Crystal; Symmetry; Theory; Result
NiCu3Al3; R3m, No. 160; DFT-PBEsol; "second-order elastic constant C33 292.7 GPa; second-order elastic constant C44 54.17 GPa; Poisson's ratio (Voigt–Reuss–Hill average) 0.319; longitudinal wave speed cL in a polycrystal 5.834 km s⁻¹; polycrystalline shear wave velocity 3.008 km s⁻¹; Debye temperature from elastic wave velocities 430.3 K"
Ti2WC2; R3m; DFT-PBEsol; "second-order elastic constant C33 475.5 GPa; second-order elastic constant C44 138.6 GPa; Poisson's ratio (Voigt–Reuss–Hill average) 0.262"